First-principles data

r²SCAN run on tetragonal Ba2Rh3IrSn4 (space group P-4m2) finished: interband ε2 (0.5 eV) = 74, interband ε2 (0.75 eV) = 46, interband ε2 (1 eV) = 42, interband ε2 (1.25 eV) = 28, interband ε2 (1.5 eV) = 15, interband ε2 (2 eV) = 14
r²SCAN run on cubic RuRhAl2 (space group Fm-3m) finished: interband ε2 (0.5 eV) = 28, interband ε2 (0.75 eV) = 11, interband ε2 (1 eV) = 5.4, interband ε2 (1.25 eV) = 4.2, interband ε2 (1.5 eV) = 5.0, interband ε2 (2 eV) = 9.0
r²SCAN run on tetragonal BaMg9Al2 (space group I4_1/amd) finished: interband ε2 (3 eV) = 6.5, interband ε2 (5 eV) = 1.5
r²SCAN run on monoclinic Rh2PdB2 (space group Cc) finished: interband ε2 (0.5 eV) = 80, interband ε2 (0.75 eV) = 35, interband ε2 (1 eV) = 25, interband ε2 (1.25 eV) = 23, interband ε2 (1.5 eV) = 22, interband ε2 (2 eV) = 14